Computed values

compound	symmetry	system	theory	result
SrCaZnGa	Amm2	-	GGA-PBEsol	bulk modulus 31 GPa
A-type yttrium oxide	P-3m1	uniaxially strained by +2.25% along [1-100]	LDA	energy relative to the unstrained cell 1.817 meV/atom; uniaxial stress, positive in tension 2.002 GPa